When Mo$_{2}$RhCu$_{5}$ (space group Amm2) is calculated with HSE03, the computed energy band gap is 0.00 eV.

When TaNbMo$_{6}$ (space group P4/mmm) ((2+2) SL) is calculated with LDA, the density of states within about 0.4 eV of the Fermi energy is 0.542 states/eV per atom.

We ran BEEF-vdW on ZrSnS$_{4}$ (space group C2/m) and found that its median energy of optical transitions is 4.194 eV.

When Sc2Fe2CoAl (space group C2/m) is calculated with PBEsol, the density of states within about 0.4 eV of the Fermi energy is 0.870 states/eV per atom, the spin polarization ratio near the Fermi energy is -18.26 % and the highest spin magnetic moment among all atomic sites is 1.620 Bohr magnetons.

When SrCaMo2O8 (space group I-4) (1 + 1 superlattice) is calculated with HSE06, the computed energy band gap is 5.04 eV.

We ran r2SCAN on CaMnO$_{2}$ (space group Pmmn) ((2+2) SL) and found that its average bond length from Mn to its 6 closest atoms is 2.268 angstrom.

When Nb$_{2}$MoCu (space group P4/mmm) is calculated with PET-OMat-S (machine-learned potential), the mean atomic volume is 16.2 Å³/atom.

When Li$_{2}$Lu$_{2}$Pd$_{2}$SiGe (space group P3m1) ((3+3) SL) is calculated with r2SCAN, the m$_{h}$* (harmonic average over directions) is 0.212 m_0.

We ran r²SCAN+rVV10 on Ge2STe (space group Pm) and found that its median energy of optical transitions is 2.707 eV.

We ran SCAN on YCu$_{3}$AsP (space group P3m1) ((1+1) SL) (remark: doubtful: it includes the strain energy of another functional's geometry) and found that its formation enthalpy is -0.60 eV atom⁻¹.

When VCuIn (space group P4/nmm) is calculated with OFR2 (remark: doubtful: it includes the strain energy of another functional's geometry), the formation enthalpy is 0.03 eV atom⁻¹.

When TiWMoCo (space group Imm2) is calculated with PBEsol, the unit cell dimension a is 3.130 angstrom, the lattice constant b is 4.252 angstrom, the unit-cell parameter c is 8.575 angstrom, the mass density is 11.25 g cm⁻³, the mean nearest-neighbour (NN) spacing is 2.636 angstrom and the average bond length from W to its 14 closest atoms is 2.822 angstrom.